| Formula | Space group | System | Functional | Remark | Result |
|---|---|---|---|---|---|
| K2AuP | No. 63 | free holes | HSE06 + SOC | - | Seebeck coefficient at 300 K (doping 1e+18 per cm³) 651 μV/K; Seebeck coefficient at 300 K (doping 1e+19 per cm³) 454 μV/K; Seebeck coefficient at 300 K (doping 1e+20 per cm³) 262 μV/K; Seebeck coefficient at 300 K (doping 1e+21 per cm³) 99 μV/K |
| Cs2Pt | No. 194 | free holes | r2SCAN + SOC | The undoped crystal's own electrons and holes change the coefficient by 10 μV/K or more up to 10¹⁸ per cm³ at 900 K, and the second set's often at heavier doping and lower temperature too. Those values hang on the gap, and on giving electrons and holes the same relaxation time. HSE06 gives these bands a gap of 2.17 eV; The holes are so heavy that they may hop rather than move in bands, which the calculation assumes | Seebeck coefficient at 900 K (doping 1e+18 per cm³) 506 μV/K; Seebeck coefficient at 900 K (doping 1e+19 per cm³) 703 μV/K; Seebeck coefficient at 900 K (doping 1e+20 per cm³) 509 μV/K; Seebeck coefficient at 900 K (doping 1e+21 per cm³) 311 μV/K |
| BiGaRuO6 | No. 102 | temp. 600 K | r²SCAN | - | lattice thermal conductivity (a) 4.5 W/(m K); lattice thermal conductivity (b) 4.5 W/(m K); lattice thermal conductivity (c) 5.6 W/(m K) |
| Li2GeF6 | P42/mnm | - | r²SCAN | - | rms displacement at 298 K (Li, c) 0.110 Å; rms displacement at 298 K (Li, perpendicular to c) 0.129 Å; rms displacement at 298 K (Ge, c) 0.073 Å; rms displacement at 298 K (Ge, perpendicular to c) 0.077 Å; rms displacement at 298 K (F, c) 0.098 Å; rms displacement at 298 K (F, perpendicular to c) 0.106 Å |
| AuIn5Te8 | C2 | - | r2SCAN and r2SCAN+rVV10 | - | static dielectric constant 14 |
| AuBS2 | No. 15 | conduction-band electrons | HSE06 + SOC | - | Seebeck coefficient at 300 K (doping 1e+18 per cm³) -654 μV/K; Seebeck coefficient at 300 K (doping 1e+19 per cm³) -456 μV/K; Seebeck coefficient at 300 K (doping 1e+20 per cm³) -262 μV/K; Seebeck coefficient at 300 K (doping 1e+21 per cm³) -88 μV/K |
| AgAlGeSe4 | No. 82 | - | r²SCAN | - | refractive indices for light polarised (across c) 2.558; refractive indices for light polarised (along c) 2.591 |
| SnTa2O6 | C2/c | - | r²SCAN | - | rms displacement along one axis at 0 K (Sn) 0.039 Å; rms displacement along one axis at 0 K (Ta) 0.027 Å; rms displacement along one axis at 0 K (O) 0.056 Å |
| CdGaSbSe | No. 160 | conduction-band electrons | HSE06 + SOC | - | Seebeck coefficient at 900 K (doping 1e+18 per cm³) -325 μV/K; Seebeck coefficient at 900 K (doping 1e+19 per cm³) -160 μV/K |
| BiSe2 | No. 12 | - | r2SCAN + SOC | The undoped crystal's own electrons and holes change the coefficient by 10 μV/K or more up to 10¹⁹ per cm³ at 600 K and up to 10²⁰ at 900 K, and the second set's often at heavier doping and lower temperature too. Those values, of which some even have their sign reversed, hang on the gap, and on giving electrons and holes the same relaxation time. r2SCAN usually makes a gap too narrow. HSE06 gives these bands a gap of 0.45 eV | undoped Seebeck coefficient with scattering by density of states (300 K) -438 μV/K; undoped Seebeck coefficient with scattering by density of states (600 K) -262 μV/K; undoped Seebeck coefficient with scattering by density of states (900 K) -178 μV/K |
| Cu3MoS4 | No. 215 | temp. 600 K | r²SCAN | - | frequency below which heat is carried in 100 nm grains (50%) 44 cm-1; frequency below which heat is carried in 100 nm grains (90%) 86 cm-1 |
| BiAsTe3 | No. 11 | free holes | HSE06 + SOC | - | Seebeck coefficient at 900 K (doping 1e+18 per cm³) -77 μV/K; Seebeck coefficient at 900 K (doping 1e+19 per cm³) -12 μV/K; Seebeck coefficient at 900 K (doping 1e+20 per cm³) 260 μV/K; Seebeck coefficient at 900 K (doping 1e+21 per cm³) 136 μV/K |
| tetragonal double perovskite Cs2AgAuCl6 | - | - | r2SCAN+rVV10 | - | rms displacement along one axis at 0 K (Cs) 0.052 Å; rms displacement along one axis at 0 K (Ag) 0.046 Å; rms displacement along one axis at 0 K (Au) 0.036 Å; rms displacement along one axis at 0 K (Cl) 0.066 Å |
| Rb2CaP2O6 | No. 166 | temp. 600 K | r²SCAN | - | frequency below which heat is carried in 100 nm grains (50%) 89 cm-1; frequency below which heat is carried in 100 nm grains (90%) 515 cm-1 |
| DyIrSi | Pnma | - | r²SCAN | without LO-TO splitting | highest zone-center phonon frequency 363 cm⁻¹ |
| La2MgCu2 | No. 127 | - | r²SCAN | - | superconducting gap 0.49 meV; gap spread 19 %; London penetration depth 77 nm; coherence length 83 nm; Sommerfeld coefficient with phonon enhancement 19 mJ/(K² mol of formula units); states of both spins at Fermi level 0.92 per eV per atom |